Computed values

With HSE06, we obtain for ordered Cd0.2Zn0.8Te in R3m, No. 160 a theoretical band gap of 1.89 eV.
Calculations on SrHgAsI in R-3m with vdW-DF3-opt1 yield a volume of 32.2 Å³ per atom.